Simulation summary

Formula	Symmetry	System	Functional	Remark	Result
La$_{4}$Al$_{3}$InSe$_{8}$	Cm, monoclinic	-	TM	doubtful: it includes the strain energy of another functional's geometry	energy of mixing from LaInSe2 and LaAlSe2 in the Pmc21 structure 2.652 meV/atom
Mg$_{6}$CrWN$_{8}$	Cm, monoclinic	-	HSE06	-	energy of mixing from Mg3CrN4 and Mg3WN4 in the C2/m structure 10.65 meV/atom
Sr$_{2}$MgRh$_{4}$Ge$_{3}$	C222, orthorhombic	Bi substituting for Ge (4-fold site), sublattice concentration 1/9	r2SCAN	-	substitution energy 0.48 eV
Sc4FeTe	C2/c	(001) surface, 7.6 Å film	optPBE-vdW	doubtful: it includes the strain energy of another functional's geometry	surface energy 1.23 J/m²
L21 ZrAu$_{2}$In	-	neutral H at an interstitial site, 32-atom supercell, referenced to the pure elements	r²SCAN+D3(BJ)-ATM	doubtful	formation energy 1.15 eV
M-type GdTaO4	C2/c	-	HSEsol	-	calculated band gap 5.61 eV
ScGe$_{2}$ (scandium digermanide)	Cmcm, orthorhombic	(100) facet, 5.8 Å thin film	LDA	-	density of states within about 0.2 eV of the Fermi level 0.790 states/eV per atom
Co8Al	I4/mmm	(101) surface, 9.4 Å film	r²SCAN+rVV10	-	density of states within about 0.2 eV of the Fermi level 0.702 states/eV per atom; spin polarisation near the Fermi level -61.36 %; largest spin moment on one atom 2.033 μB
Ta3W2N5	Amm2	-	PBEsol	-	density of states within about 0.4 eV of the Fermi level 0.343 states/eV per atom
IrCoPbO6	P312	neutral F interstitial, 27-atom cell	r2SCAN	doubtful: the cells may be in different spin or electronic states, so their differences needn't come from the stated change	density of states within about 0.4 eV of the Fermi level 0.499 states/eV per atom
EuAuAs	P63/mmc	(11-20) surface, 8.8 Å film	HISS	doubtful	electron affinity 3.42 eV
B$_{4}$P$_{2}$AsSb	P$\bar{4}$m2, tetragonal	neutral As vacancy, supercell of 32 atoms	r2SCAN	-	net spin moment of the cell 1 μB; largest spin moment on one atom 0.112 μB
(110)-oriented Ti$_{3}$V$_{2}$N$_{4}$ surface	C2/m, monoclinic	11.1 Å thin film	LDA	-	density of states within about 0.2 eV of the Fermi level 0.522 states/eV per atom
alpha-OsP4	P21/c	-	PBEsol	-	volume 15.3 Å³ per atom
RhNi3Ge4	Pm	neutral Rh vacancy, 32-atom cell	PBEsol	-	density of states within about 0.4 eV of the Fermi level 0.328 states/eV per atom
TiRuRhAl	F$\bar{4}$3m, cubic	-	PBEsol	-	density of states within about 0.2 eV of the Fermi level 0.069 states/eV per atom; shear modulus (Hill average) 128.0 GPa; Young's modulus (Hill average) 323.4 GPa; elastic constant C11 411.5 GPa; elastic constant C12 136.0 GPa; elastic constant C44 121.8 GPa
YSc$_{2}$GaC	P4/mmm, tetragonal	-	HSEsol	-	volume 19.1 Å³ per atom
ZrNb2VN4	Pmm2	-	PBEsol+DMFT	-	largest lasting moment of a d shell in the paramagnet 0.267 μB; largest instantaneous moment of a d shell 1.721 μB
(11$\bar{2}$0)-oriented CsO$_{3}$Cl surface	R3m, rhombohedral	6.3 Å thin film	AM05	-	ionization energy 6.17 eV
(11$\bar{2}$0)-oriented Fe$_{3}$Co$_{2}$Ni$_{2}$ surface	R3m, rhombohedral	3.7 Å thin film	MEAM (force field)	-	surface energy 2.19 J/m²
ScZrBi	I4/mmm	-	LDA	-	density of states within about 0.4 eV of the Fermi level 0.988 states/eV per atom
CaNi4Si6	I-42m	Sb substituting for Si (8-fold site), 1 in 18	r²SCAN+SOC	doubtful: it includes the strain energy of another functional's geometry	substitution energy 0.94 eV
(110)-oriented CsCl-type zirconium cobalt surface	-	11.1 Å thin film	PBEsol	not the ground state	magnetic moment 0.02 μB per atom
(101)-oriented AuAg$_{2}$S$_{2}$ surface	I4/mmm, tetragonal	10.8 Å thin film	vdW-DF-C09	doubtful: it includes the strain energy of another functional's geometry	surface energy 0.60 J/m²
CoNi$_{2}$CuAl$_{4}$	P4mm, tetragonal	neutral Cu vacancy, supercell of 32 atoms	PBEsol	-	mean outward shift of the defect site's first shell of neighbours -0.037 Å; largest shift of a host atom 0.076 Å
Ag$_{5}$Cu$_{2}$	C2/m, monoclinic	-	PBEsol	-	density of states within about 0.4 eV of the Fermi level 0.286 states/eV per atom
Sb$_{2}$Te$_{3}$ (antimony tritelluride)	-	2D slab	r2SCAN	-	ionization energy 5.13 eV
CsNaZnS$_{2}$	-	(001) slab, thickness ≈ 8 Å, indices referred to the ordered cell, O substituted for the outermost S	HSE06	-	calculated smallest direct gap 3.075 eV
La2AlSi2	P4/mbm	neutral La vacancy, 30-atom cell	PBEsol	-	density of states within about 0.4 eV of the Fermi level 0.435 states/eV per atom
MgAg$_{2}$SnSe$_{4}$	I$\bar{4}$, tetragonal	Cd substituting for Ag (site 2 of 2), sublattice concentration 1/8	LDA	doubtful	calculated widest gap near the Fermi level 0.363 eV
La3Bi2Se	P-3m1	(10-10) surface, 15.7 Å film	HSE03	-	calculated band gap 0.00 eV
ZrRh8Sb2	Immm	(001) surface, 6.1 Å film	r²SCAN+SOC	-	calculated band gap 0.00 eV